First-principles data

| compound | space group | system | functional | remark | result |
|---|---|---|---|---|---|
| cobalt at the coincidence-lattice interface between Ir(111) and the N-terminated (000-1) face of wurtzite-structure AlN | - | one solute per 0.77 nm² of interface, lattice-matched at 4:3 surface cells with a 30° twist, mismatch strain of 1% and 1% taken up by AlN | RPBE | the same calculation in r2SCAN missed its lab check; an idealized interface, with no sites tried inside the AlN; the fracture surfaces are metastable | Rice-Wang strengthening energy per solute atom (positive = strengthening, negative = embrittling), solute remaining on the Ir surface -1.43 eV |
| atomic Si on the N-terminated ε-TaN(10-11) surface | - | Si at its most stable site, 1.2 atoms/nm² | rev-vdW-DF2 | - | Si local vibrational mode (LVM) frequency, lowest of three, host frozen 167 cm-1; frequency ν of the second stiffest of the three localized Si modes with the host held fixed 224 cm-1; frequency ν of the stiffest of the three localized Si modes with the host held fixed 290 cm-1 |
| Ir(111) with no preadsorbed species | - | band of the symmetric N-C stretch of CH3 bonded to N (one mode per cell) at the reacting site after the step SiMe3* → SiMe2* + Me* (earlier: SiMe3(NMe2) dissociates at its bond to NMe2), supercell cross-section 1.0 nm² | PBEsol | such values missed their lab check in r2SCAN+rVV10; the product may have lower forms | harmonic normal-mode frequency 917 cm-1 |
| a Si dangling bond (backed by three O) near the interface of SiO2 on Si0.5Ge0.5(001) strained to Si | - | 3.6 Å into the amorphous SiO2 from interface 2, total charge 0, reaction: Si-H + HCl → Si-Cl + H2 | r2SCAN + transition-state theory with a kT/h prefactor | one path at one site in one model; the products have a lower arrangement; not checked against measurements | zero-point-corrected log10 of the reverse reaction rate in s⁻¹ at 125 °C -13.1; zero-point-corrected log10 of the reverse reaction rate in s⁻¹ at 400 °C -2.2 |
| zinc blende Si0.5Ge0.5 | F-43m | complex of a B atom occupying a Ge lattice site and a Sb atom occupying a Si lattice site (B_Ge–Sb_Si), an ordered alloy, charge 0, atom: Ge with 3 Si at 2.39 to 2.40 Å and 1 Sb at 2.64 Å, 2.6 Å from the defect | r2SCAN ΔSCF | such values missed their lab check; one k-point can split like atoms by about 0.3 eV | Ge 2p core-electron binding energy shift (ΔCEBE) relative to the pristine lattice 0.22 eV; initial-state contribution to the Ge 2p core-level shift relative to the perfect crystal 0.26 eV; final-state contribution to the Ge 2p core-level shift relative to the perfect crystal -0.04 eV |
| clean InAs(001) with the β2(2×4) reconstruction | - | neutral P atom on As's site, periodic surface cell, 2.96 nm² | rev-vdW-DF2//r2SCAN+rVV10 | r2SCAN+rVV10 missed its lab check | segregation energy L7 → L1 (negative = favourable) 0.21 eV; segregation energy from the seventh atomic layer to the third atomic layer (a fourfold site) (negative if favourable) -0.07 eV; segregation energy from the seventh atomic layer to the third atomic layer (a threefold site next to one anion) (negative if favourable) 0.20 eV; ΔE_seg from atomic layer 7 to atomic layer 5 (top layer = 1), negative if favourable -0.04 eV |
| OsAl | Pm-3m | Pd diffusing by the vacancy mechanism, on the Os sublattice, in a pair with one Os vacancy | r2SCAN | not checked against measurements; an upper bound; activation energies built on it missed their lab check | activation energy for migration in three dimensions 3.06 eV; E_saddle,max (solute hops) − E_min (solute–vacancy pair) 2.18 eV |
| amorphous Ga-Zn mixed oxide with a molar Ga-to-Zn ratio of 5:1 | - | O atom (bonded to 4 Ga; to 3 Ga without the defect; 2.53 Å from the defect) at an O vacancy holding two H (charge 0; as two H on metals; the missing O was bonded to 3 Ga; nearest metals Ga at 1.8 Å, Ga at 2.1 Å, Ga at 2.2 Å, Ga at 3.1 Å and Zn at 3.4 Å) | LAK on r2SCAN geometries | such values missed their lab check; a learned potential made the glass; the sign means little, as η is near 1 | ¹⁷O QCC (C_Q) -1.52 MHz |
| gaseous Nb(SiMe3)Cl4 | - | name: tetrachloro(trimethylsilyl)niobium | ωB97M-V without VV10//ωB97X-D3(BJ) | not checked against measurements | static electronic polarizability (αxx + αyy + αzz)/3 25.3 Å^3 |
| wurtzite AlN | P63mc | Be on Al's site next to a vacancy of Al, in its lowest form at each charge | r2SCAN | the spin is unsure; the pair may not be bound; not checked against measurements | lowest principal value of the force dipole tensor at defect charge q = -2, Fermi level at the top of the valence band (positive when it dilates the crystal) -11.4 eV; intermediate principal value of the elastic dipole tensor (positive = expansive) for charge state -2, Fermi level at the VBM 6.8 eV; elastic dipole tensor, max. principal value (q = -2, EF at VBM, > 0 for expansion) 9.3 eV |
| SiH4 adsorbed on Co/Si-terminated CoSi(100) precovered with 1.9 (EtCp) per nm² | - | cell cross-section 1.56 nm^2 | rev-vdW-DF2 | it may split as it lands | shortest Si–Co bond length between adsorbate and surface 2.31 Å; shortest H–Co bond length between adsorbate and surface 1.51 Å; d_max(Si-H) within the adsorbate 1.87 Å |
| In0.5Ga0.5As(110) (clean surface) | - | Cl atom (bonded to As and In of the surface) of reacted ClF3 (split into Cl (on As and In), F (on Ga), F (on In) and F (on Ga and In)), at a coverage of 0.69/nm² | r2SCAN on r2SCAN+rVV10 geometries | the alloy is an ordered stand-in; other products may be lower | ground-state partial charge on Cl from Bader analysis -0.52 e; Bader charge on Cl in the core-hole state, including the charge of the hole 0.03 e; adsorbate's uptake of Bader electrons in response to core ionisation (overstates the charge transfer) 0.44 |